Computed values

| Compound | Theory | Remark | Result |
|---|---|---|---|
| Pm-3m HoRh(100) on Imma SiB3(010) | r²SCAN+rVV10 with HSE06 band edges | this method failed a lab check: a barrier's change between two metals on one substrate; 4f levels left out | electron barrier 0.596 eV; hole barrier 1.59 eV |
| FePt(101) (P4/mmm)/Mg(0001) (P63/mmc) interface | r²SCAN+rVV10 | - | work of separation 2.72 J/m²; shortest distance across 2.54 Å; contact potential 0.955 eV |
| MgAl2O4(110) (Fd-3m) with an Au(110) (Fm-3m) overlayer | r²SCAN+rVV10 with HSE06 band edges | this method failed a lab check: a barrier's change between two metals on one substrate | electron barrier 3.99 eV; hole barrier 3.28 eV |
| WS2/GaSe vdW heterojunction | r²SCAN+rVV10 with HSE06 band edges | - | electron barrier from the lower sheet into the upper -0.435 eV |